{"formula": "Na3Au2Sn4 intermetallic", "sg": "C2/m", "xc": "r2SCAN meta-GGA", "V/N [Å³/atom]": 25}
{"formula": "BaPtTeO6", "sg": "P312", "xc": "r2SCAN shifted to the HSE06 gap", "direct-transition absorption onset at α = 1 × 10⁴ cm⁻¹ [eV]": 4.06, "theoretical absorption onset energy minus bandgap [eV]": 0.10, "direct-transition absorption onset at α = 10 × 10⁴ cm⁻¹ [eV]": 4.28, "optical absorption coefficient for vertical transitions at a wavelength of 589 nm [per μm]": 0.00, "limiting efficiency of a 0.5-micrometre-thick solar cell based on the direct absorption spectrum [%]": 0.0}